Formula, Symmetry, Case, lab value, Functional, Remark, Result
CsK3Cl4, Pm-3m, -, -, DFT-PBEsol, -, optical anisotropy Δn (ne − no) 0.000
tetragonal PbTiO3, "P4mm, no. 99", at a pressure of 10 GPa, "PbTiO3 (P4mm) at ambient pressure: density 7.78 g/cm³ (ceramic); PbTiO3 (tetragonal perovskite, P4mm) at ambient pressure: a = 3.902, c = 4.143 Å", DFT-PBEsol, -, lattice parameter along the a axis 3.847 angstrom; density 8.695 g/cc; average nearest-neighbor distance 2.014 angstrom; shortest O–neighbor distance in the first coordination shell 1.821 angstrom; distance from O to its farthest first-shell neighbor 1.933 angstrom
CdCl2, R-3m, -, -, PBE+D4, without LO-TO splitting, highest Γ-point phonon frequency 221 cm^-1
AuGa, "P213, no. 198", fixed PdGa cell, -, DFT-PBEsol, doubtful, density of states within about 0.2 eV of the Fermi energy 0.254 states/eV per atom